First-principles data

PBEsol ΔSCF on r2SCAN+rVV10 geometries predicts that a Cl atom (bonded to Si of the surface) of reacted Cl2 (split into Cl (on Ge) and Cl (on Si)) on OH/H-terminated Si0.5Ge0.5(100) (OH on Si and H on Ge of each dimer, alternating sides along the row) (surface coverage 0.82 nm⁻²) (remark: one random arrangement of the alloy; other products may be lower) has a Cl 2p3/2 core-level binding energy (CLBE, from the surface's pre-adsorption vacuum level, aligned to one measured peak) of 203.62 eV.
PBE0-D3(BJ)/SMD//B3LYP-D4 gives the aqueous cleavage of the Si-C bond of SiF3-CH=CH2 (a cluster model of a low-k film, as made or after a plasma) by water (3 further explicit waters, in pure water, an alternative to the lowest path found, associative path) (remark: this method missed its lab check) a Δ‡G at 25 °C (greatest increase from the reactants or any preceding local minimum) of 114.2 kJ mol⁻¹.
transition-state theory on rev-vdW-DF2//r2SCAN+rVV10 predicts that the etch step (*Si)2(*SiI)SiI + Br(g) → (*Si)2SiIBr + *SiI• (Br• breaking the Si-Si dimer bond) on Si(100)(2×1)-I, one I atop each dimer atom (periodic surface cell, 1.18 nm² in area) (remark: r2SCAN+rVV10 missed its lab check on barriers; includes the strain of a crowded layer; semilocal DFT tends to lower or remove radicals' barriers; without the halogen atom's spin-orbit coupling) has a log10 r (r in s⁻¹ per free site) from the gas phase at 1 Torr, 250 °C of 1.9 and a log10 r (r in s⁻¹ per free site) from the gas phase at 1 Torr, 600 °C of 2.5.
rev-vdW-DF2 predicts that the reaction Hf(N(CH3)2)Cp(NH)* → Hf(N(CH3)2)(Cp)* + NH* on Hf/N-terminated HfN(100) (remark: this method puts whole depositions too far uphill) has a reaction energy with each species adsorbed separately of 1.71 eV.
rev-vdW-DF2 predicts that H transfer to the surface (SiH4* → SiH3* + H*) on the Si-terminated Mo3Si(110) slab with a preadsorbed Br layer of 7.4 atoms nm⁻² (slab area 1.35 × 10⁻¹⁴ cm² per cell) (remark: this method missed its lab check on clean surfaces' barriers) has a barrier height from the adsorbed reactant to the transition state of 0.68 eV and a transition-state energy referenced to the vapor-phase reactant of 0.50 eV.
r2SCAN+rVV10 predicts that wurtzite GaN with Sr on 12.5% of the cation sites and Zr on 12.5% of the cation sites (stress-free, one quasi-random Ga36Sr6Zr6N48 cell, uniform polarization reversal through the layered hexagonal structure) (remark: this method missed its lab check; real films switch at far lower fields) has an ideal coercive field from the steepest point of the switching energy profile, forward of 28.4 MV/cm and an intrinsic coercive field from the maximum slope of the switching path, backward of 28.2 MV/cm.
LAK on r2SCAN geometries gives an In atom (bonded to 5 O; 3.81 Å from the defect) at an O vacancy with one H 4.3 Å away (charge +1; as H on metal; the missing O was bonded to 3 Ga and 1 Zn; the metals nearest to the vacant site are Ga at 2.1 Å, Zn at 2.2 Å, Ga at 2.4 Å, Ga at 2.5 Å and Ga at 3.1 Å) in amorphous InGaZnO4 of low density (5.53 g/cm³) (remark: such values missed their lab check, which had only other elements; a learned potential made the glass; the structure isn't a minimum in HSE06) a ¹¹⁵In quadrupolar coupling constant C_Q of 116 MHz.
r2SCAN+rVV10 gives the removal of one surface atom as CF2(g) on initially bare diamond(100), with symmetric dimers (2×1), after adsorbing 15.8 HF per nm² (1.01 nm² cell) (remark: not checked against measurements; an upper bound; r2SCAN+rVV10's magnetism here may be an artefact) a removal energy at the easiest site found, with any ligands taken from the surface of 5.90 eV.
GGA-PBEsol predicts that diffusion of the pair of substitutional S and a vacancy on Al sites along the coincidence interface of Al3Sc(111) with N-terminated TiN(111) (near-coincidence 1:4 cell, rotated through 0°, TiN layer under -3.4% and -3.4% in-plane strain) (remark: the same calculation in r2SCAN missed its lab check; an idealized interface) has a migration barrier along [10-1] of 1.40 eV, a migration barrier along [-12-1] of 1.40 eV, a lowest-direction migration energy relative to bulk of 0.05 eV and a migration barrier in the easiest direction minus the bulk's, plus the segregation energy of -0.49 eV.
PBEsol + non-self-consistent spin-orbit coupling on rescaled r2SCAN geometries gives a self-supporting film (orientation (10-11), thickness 2.95 nm) of rhenium (Re) (P63/mmc, hexagonal) (28 atomic layers thick, outermost Re layer on each side 0.35 Å from the subsurface layer before relaxation) a g(EF), electronic density of states per atom at the Fermi level of 0.765 states/(eV atom).
rev-vdW-DF2 gives the band of the torsion of OH bonded to Si (one mode per cell) at the reacting site after the step Ge-O-H* + HfCl4 → Ge-O-HfCl3* + HCl (earlier: GeCl4 binds at O-H and loses Cl as HCl, then H2O replaces the grafted group's Cl with OH, releasing HCl (three times)) on OH-terminated α-cristobalite SiO2(101) with 4.9 single Si-OH groups per nm² (computational cell 1.6 nm² in area) (remark: such values missed their lab check in r2SCAN+rVV10; the product may have lower forms; less sure, as it couples to atoms that were held) a harmonic frequency ω of 551 cm⁻¹.
HSE06 (relaxed in HSE06) predicts that H_i defect in amorphous In-Sn-Zn oxide, cation ratio In:Sn:Zn = 1:1:1 (model 5 (150 atoms/cell), Fermi level at EC, reservoir ½H2) (remark: a learned potential made the glass; not checked against measurements) has an E_form (q = +1, most stable site) of -1.46 eV, a ΔEf(q = -1) at the lowest-energy site, with q = -1 limited to the hydride of 0.51 eV and a defect formation energy at the lowest-energy site (q = -1, OH beside two trapped electrons) of -0.23 eV.
RPBE//rev-vdW-DF2 predicts that H transfer to the surface (SiHCl3* → SiCl3* + H*) on the Si-terminated NbSi2(10-12) slab with a preadsorbed I layer of 5.2 atoms nm⁻² (slab area 1.53 × 10⁻¹⁴ cm² per cell) (remark: the clean surface's value is doubtful; it binds differently on the clean surface) has an ETS(covered) − ETS(clean), both relative to the gas phase of 1.02 eV.
harmonic transition-state theory on r2SCAN+rVV10//rev-vdW-DF2 predicts that the reaction SiH3CH3* → CH3* + SiH3* on Si-terminated PtSi(011) (axes b < a < c) precovered with 5.1 F per nm² (slab area 1.58 × 10⁻¹⁴ cm² per cell) (remark: the same calculation in rev-vdW-DF2 missed its lab check on clean surfaces' barriers; it may split as it lands) has a log10 of the forward rate constant in s⁻¹ at 200 °C of -11.8, a log10 of the forward rate constant in s⁻¹ at 300 °C of -7.6 and a log10 of the forward rate constant in s⁻¹ at 400 °C of -4.7.
rev-vdW-DF2 predicts that an adlayer of dmap on Al/Cu-terminated η2-CuAl(001) (axes b < c < a) (1.48 nm² cell, dmap: 1-dimethylamino-2-propoxide) (remark: not checked against measurements) has an average formation energy per adsorbate at a coverage of 0.7 nm⁻², relative to gas-phase CH4, H2O, NH3 and H2 of 2.26 eV, an average formation energy per adsorbate at a coverage of 1.4 nm⁻², relative to gas-phase CH4, H2O, NH3 and H2 of 2.27 eV, an average formation energy per adsorbate at a coverage of 2.0 nm⁻², relative to gas-phase CH4, H2O, NH3 and H2 of 2.33 eV, an average formation energy per adsorbate at a coverage of 2.7 nm⁻², relative to gas-phase CH4, H2O, NH3 and H2 of 2.51 eV and an average formation energy per adsorbate at a coverage of 4.1 nm⁻², relative to gas-phase CH4, H2O, NH3 and H2 of 3.08 eV.
PBE0-D3(BJ)/SMD//B3LYP-D4 predicts that the aqueous reaction HCl + Ge(OH)(SiH3)3 → H2O + GeCl(SiH3)3 (undissociated molecules at 1 mol/L in pure water, no explicit solvent) (remark: checked against only a few measurements) has a ΔG_rxn at 25 °C of -66.0 kJ mol⁻¹.
HSE06 on r2SCAN+rVV10 geometries gives Gd in place of Hf paired with a vacancy of O at the 180° domain wall on (100) in polar orthorhombic (Pca21) Hf0.5Zr0.5O2 (with the tetragonal pattern reversed and the polar layers in register, cations ordered in planes that alternate along c, charge +1, defect at (0, 0, 0) and (0.25, -0.25, 0.25) of the non-polar parent's cell, 3-fold O site, one defect per 51 Å² of wall, wall moving with oxygen crossing the cation plane) (remark: not checked against measurements; the wall slides freely from some places; a well on the path isn't counted; uncorrected for its images' field, which can attract the wall) a highest overall energy barrier for domain-wall motion past the defect in the easier direction of 1.566 eV and a maximum cumulative energy rise as the domain wall passes the defect, harder direction of 1.600 eV.
rev-vdW-DF2 predicts that the band of the Al-C stretch of CH3 bonded to Al and Ru (mixed with the Al-O stretch of O bonded to Al and three Ru; the higher in wavenumber of 2 such; one mode per cell) at the reacting site after the step AlMe3 → AlMe2* + Me* on (2×2)-O/Ru(0001), 0.25 ML in hcp hollow sites (computational cell 1.0 nm² in area) (remark: such values missed their lab check in r2SCAN+rVV10; the product may have lower forms) has a harmonic frequency ω of 562 cm⁻¹.
RPBE gives rhenium diffusion in the Ir lattice (remark: the same calculation in r2SCAN missed its lab check; not relaxed in its magnetic state) a vacancy-mediated migration barrier of substitutional Re on Ir sites, as an Re–vacancy pair of 3.25 eV.
PBEsol on r2SCAN geometries gives dissolved Ge in IrSi (Pnma) (rich limits set by the pure elements or spontaneous vacancies, ignoring other compounds) (remark: not checked against measurements; a lower, disordered structure isn't counted; this route is in doubt) a Q_int (equilibrium, Ir-rich, from the most stable site) of 4.15 eV and a Q_int (equilibrium, Si-rich, from the most stable site) of 2.84 eV.
HSE06 ΔSCF predicts that an O atom (bonded to 3 Al at 1.83 Å; 2.5 Å from the defect's centre; 5.0 Å into the amorphous Al2O3 from the interface) at an O vacancy with added N (charge -1; 5.3 Å into the amorphous Al2O3 from the interface) in a stack of a-Al2O3/a-InGaZn4O7 stack (remark: atoms' shifts narrowly missed their lab check; one small model of the interface) has a XPS binding-energy shift of O 1s from the same atom's defect-free value of -1.22 eV.
r²SCAN gives an O atom (bonded to 3 Ga; 2.81 Å from the defect) at an O vacancy (charge 0; the missing O was bonded to 2 In and 2 Ga; nearest metals Ga at 1.0 Å, Ga at 2.2 Å, In at 2.2 Å, In at 2.8 Å and Ga at 3.2 Å) in amorphous In-Ga-O with In:Ga = 1:5 (remark: not checked against measurements; a learned potential made the glass; with the core hole its sign may differ) an O 1s BE shift (initial state only) vs. mean O BE of the defect-free film of 0.15 eV and an O 1s BE shift (initial state only, same atom, defective minus pristine) of -0.10 eV.
r²SCAN gives an oxygen vacancy adjacent to a zirconium substitutional on yttrium in C-type yttrium oxide (charge -1, on the Y site with 6 O at 2.25 to 2.33 Å, atom: Y with 5 O at 2.23 to 2.34 Å, 2.3 Å from the defect) (remark: the ground state's spin is unsure; the vacancy's electrons may be shared out unevenly) a net Bader charge on Y in the ground state of 1.63 e and a change in Y Bader charge relative to the perfect crystal of -0.57 e.
transition-state theory with Eckart tunneling on PBE0-D3(BJ)//ωB97X-D3(BJ) predicts that the gas-phase protolysis Ti(CH3)2Cp2 + HCl → Ti(CH3)2CpCl + CpH (remark: the same calculation in ωB97M-V missed its lab check on rates; a lower saddle may exist) has a decadic logarithm of the reaction rate constant in cm³ per molecule per second at 100 °C in the high-pressure limit of -31.1, a decadic logarithm of the reaction rate constant in cm³ per molecule per second at 200 °C in the high-pressure limit of -27.3, a decadic logarithm of the reaction rate constant in cm³ per molecule per second at 300 °C in the high-pressure limit of -24.8 and a decadic logarithm of the reaction rate constant in cm³ per molecule per second at 400 °C in the high-pressure limit of -23.0.
r2SCAN+rVV10//rev-vdW-DF2 predicts that H stripping from AlH(N(CH3)3)* to Al(N(CH3)3)* + H* on Ni2Al3(10-11) terminated by Al (remark: this method puts whole depositions too far uphill) has a reaction energy with each species adsorbed separately of -0.28 eV.
ωB97M-V//ωB97X-D3(BJ) predicts that the gas-phase protolysis GeCl3I + HI → GeCl2I2 + HCl (remark: this method missed its lab check on activation energies) has an enthalpy barrier at 298 K with respect to the free reactants on the singlet potential energy surface of 141.4 kJ mol⁻¹.
transition-state theory with Eckart tunneling on ωB97M-V//ωB97X-D3(BJ) gives the gas-phase abstraction Ru(cymene)(chd) + CH3 → Ru(cyclo[CH2CHCHCHCHCH])(cymene) + CH4 (chd: 1,3-cyclohexadiene, cymene: p-cymene) (remark: not checked against measurements) a log10 of the reaction efficiency k/k_coll at 100 °C in the high-pressure limit of -8.5, a log10 of the reaction efficiency k/k_coll at 200 °C in the high-pressure limit of -7.8, a log10 of the reaction efficiency k/k_coll at 300 °C in the high-pressure limit of -7.2 and a log10 of the reaction efficiency k/k_coll at 400 °C in the high-pressure limit of -6.8.
LC-ωPBE-D3(BJ)/SMD//B3LYP-D4 gives the rupture of the Si–N linkage of SiF3–N(SiH3)2 (a molecular model of silicon nitride) on reaction with the F⁻ ion in water (associative pathway, 6 additional explicit waters, etchant concentration 1 mol/L) (remark: this method missed its lab check) a Gibbs free energy of the reactant complex relative to the separated reactants at 25 °C of 16.2 kJ mol⁻¹, a ΔG(INT1, adduct) at 25 °C relative to separated reactants of -29.4 kJ mol⁻¹, a ΔG of TS2 vs. separated reactants (Si–O formation, 25 °C) of -4.8 kJ mol⁻¹, a second-intermediate free energy referenced to the free reactants (adduct, 25 °C) of -25.2 kJ mol⁻¹, a ΔG‡ of TS3 (step with 2 H transfers) with respect to the separated reactants at 25 °C of 8.0 kJ mol⁻¹ and a G(INT3, adduct) − G(separated reactants) at 25 °C of -38.6 kJ mol⁻¹.
r2SCAN-D4//ωB97X-D3(BJ) predicts that the reactant complex of the gas-phase ligand exchange TaH3I2 + BH3 → TaH4I + BH2I (singlet) (remark: not checked against measurements) has an enthalpy minus the summed enthalpies of the isolated reactants, all at 298 K of -220.2 kJ mol⁻¹.
PBEsol ΔSCF on r2SCAN+rVV10 geometries predicts that a C atom (in C2H6N; bonded to 3 H and N; one of 2 alike) of the adsorbed product of the step Hf(NMe2)4 → Hf(NMe2)3* + NMe2* on clean anatase TiO2(101) surface (surface coverage 0.86 nm⁻²) (remark: not checked against measurements; the product may have lower forms) has a carbon 1s core-electron binding-energy shift relative to C bonded to 3 H and N in gaseous Hf(NMe2)4, averaged over 8 such atoms of -0.40 eV.
DD-r2SCAN gives a mercury substitutional on tin in rutile tin dioxide (spin magnetic moments of 2 and 1 μB in charge states 0 and -1, respectively) a (0/−1) defect level above the top of the valence band of 2.07 eV and a (0/−1) defect level below the bottom of the conduction band of 1.92 eV.
DD-r2SCAN predicts that a calcium substitutional on hafnium adjacent to a carbon substitutional on oxygen in monoclinic hafnium oxide (P21/c, monoclinic) (ground-state configuration in each charge state) (remark: the pair may not be bound; its two charges lie on unlike sites or axes; not checked against measurements) has a (−1/−3) defect level above the top of the valence band of 4.21 eV, a pressure coefficient of ε(-1/-3) − EV of 20 meV/GPa and a d(EC − ET)/dp, -1/-3 level of -12 meV/GPa.